Simulation summary

Fe2Rh3Pt2 (space group Cmmm) | r2SCAN meta-GGA | average interband contribution to Im(ε) in the 800–2500 nm range 82
Mn₂TiSn (space group Fm3̄m) | r2SCAN meta-GGA | Fermi-level density of states g(EF) in the presence of SOC 0.61 per eV per atom
Cs₂SiTe₂S (space group C2/m) | r2SCAN + SOC | SOC-corrected r2SCAN band gap 2.24 eV
Gd3BiRh4O14 (space group R-3m) | r2SCAN meta-GGA | shortest Rh–O distance 1.99 Å | shortest Gd–O distance 2.21 Å | shortest Bi–O distance 2.22 Å
Y₃Ag₃Zn₂ (space group P6̄2m) | r2SCAN meta-GGA | electronic DOS at the Fermi energy 0.94 per eV per atom
LaYbSe3 (space group Cmcm) | r2SCAN+rVV10 | average partial charge on lanthanum by Bader partitioning 1.85 e | average partial charge on ytterbium by Bader partitioning 1.75 e | average partial charge on selenium by Bader partitioning -1.20 e
FePdIrO₆ (space group P3̄1c) | r2SCAN+U | magnetic moment 0.3 Bohr magnetons per atom
BaScCo₄P₄ (space group P4/mmm) | r2SCAN meta-GGA | orbital-resolved DOS at EF for Ba 5d (eV⁻¹ per Ba atom) 0.27 | orbital-resolved DOS at EF for Sc 3d (eV⁻¹ per Sc atom) 0.52 | orbital-resolved DOS at EF for Co 3d (eV⁻¹ per Co atom) 0.59 | orbital-resolved DOS at EF for P 3p (eV⁻¹ per P atom) 0.22
K₂BiAlTe₄ (space group I4̄2m) | r2SCAN+rVV10 | average electron effective mass 0.44 m0
Ta₃Se₈Br₆ (space group P1̄) | r2SCAN+rVV10 | formation enthalpy -0.8 eV per atom
ScCo2CP (space group Cmcm) | r2SCAN meta-GGA | interband contribution to ε2 at 0.5 eV 47 | interband contribution to ε2 at 0.75 eV 39 | interband contribution to ε2 at 1 eV 27 | interband contribution to ε2 at 1.25 eV 23 | interband contribution to ε2 at 1.5 eV 21 | interband contribution to ε2 at 2 eV 21
cubic Ca₂Ge | r2SCAN + SOC | spin-orbit-induced spin splitting in the valence band 0.00 meV | spin-splitting parameter α of the valence band 0.00 eV Å | conduction-band spin splitting Δc 0.00 meV | SOC-induced spin-splitting parameter α (conduction band) 0.00 eV Å
C8H2Cl2N2O2 (space group Pnma) | r2SCAN+rVV10 | density-of-states mass of conduction electrons 2.2 m0 | electron effective density of states (Nc) at 300 K 8e+19 per cm³ | energy difference between the first and second conduction bands 0.00 eV | effective hole mass 7.0 m0 | valence band DOS mass 6.1 m0 | 300 K effective density of valence-band states NV 3.8e+20 per cm³
TaFeIrAl (space group F-43m) | r2SCAN meta-GGA | volume-normalized absorption cross section of a small nanosphere in water (400–700 nm) 7.8 μm²/μm³ | volume-normalized absorption cross section of a small nanosphere in water (700–1350 nm) 4.6 μm²/μm³
Co3Ni4Pt2 (space group C2/m) | r2SCAN meta-GGA | unsigned on-site spin magnetic moment (Co, w/ SOC) 2.04 Bohr magnetons | unsigned on-site spin magnetic moment (Ni, w/ SOC) 0.84 Bohr magnetons | unsigned on-site spin magnetic moment (Pt, w/ SOC) 0.37 Bohr magnetons | total spin moment (SOC included) 9.53 μB per formula unit
Pd2Pt5Zn (space group I4/mmm) | r2SCAN meta-GGA | bandgap calculated with spin–orbit coupling (SOC) 0.00 eV